PET-OMat-S (machine-learned potential) run on V₄Cr in I4/m finished: V/N = 13.0 A^3/atom
AM05 run on Mg₂CdTi₃Ru₃Ir₃ in Imm2 finished: V/N = 14.6 A^3/atom
r2SCAN+rVV10 run on Cd₂OS in Pnma (remark: doubtful: it relaxed to a cell whose proportions differ from the given one's by over 8%) finished: V/N = 18.3 A^3/atom
PET-OMat-S (machine-learned potential) run on Er₂PdAg in P4/mmm finished: V/N = 22.2 A^3/atom